In<sub>2</sub>GaN<sub>3</sub>(100) surface (Cmc2<sub>1</sub>), 10.4 Å thick film / LDA / surface energy σ: 1.7 J/m2